TiTa3Si2 in P21/m, (101) surface by DFT-r2SCAN → work function 4.19 eV
monoclinic Cu2SiS3 in Cc, monoclinic by the study of doping limits (r²SCAN, against HSE06's band edges) → n-type doping limit below the conduction-band bottom 1.24 eV, p-type doping limit above the valence-band top -0.43 eV
Sb4(AsN2)(N3)11 in P1, triclinic, without spin polarization by r²SCAN+rVV10 → volume 14.8 Å³ per atom
Nb5Ge3 in I4/mcm, tetragonal by DFT-r2SCAN → mean energy of a set of vacancies 1.55 eV
MgNb2O6 in P-3 by DFT-r2SCAN → shear modulus 66 GPa, Young's modulus 168 GPa
Mg2Ni3Pt in R-3m, rhombohedral by DFT-r2SCAN → shear modulus 60 GPa, Young's modulus 158 GPa
Y2Os2O7 in Fd-3m, cubic, neutral O vacancy defect by DFT-r2SCAN → change of the net moment by a vacancy 0.00 μB
Sr5CuO3(O2)3 (10-7) surface in P2/m, monoclinic by r²SCAN+U+rVV10 (remark: may be polar) → surface energy 1.23 J/m²
Bi2MgTe4 in C2/m, monoclinic by r²SCAN+rVV10 → density 6.81 g/cm³, energy above competing phases 22 meV/atom, cohesive energy 2.88 eV/atom
NaMg2HfZr2 in P-6m2 by r²SCAN+rVV10 → volume 24.0 Å³ per atom
Pr8RhV4O20(AsO4)3 in I-42m, tetragonal by DFT-HSE06 (remark: 4f levels left out) → calculated band gap with spin-orbit coupling 2.35 eV
BaMgO2 in P3121 by DFT-HSE06 → formation energy -2.63 eV per atom